DFT results

A Ga atom (bonded to 4 O; to 6 O without the defect; 2.54 Å from the defect) at an O vacancy (charge 0; the missing O was bonded to 3 In and 1 Ga; nearest metals In at 1.5 Å, In at 2.4 Å, Ga at 2.5 Å, In at 2.6 Å and In at 2.8 Å) in amorphous In-Ga oxide (In:Ga = 3:1) was studied in HSE06 on r²SCAN geometries (remark: such values missed their lab check; a learned potential made the glass; it may ionize in a larger cell; includes a lasting rearrangement of the glass), where its quadrupole coupling C_Q of ⁷¹Ga equals 27.7 MHz.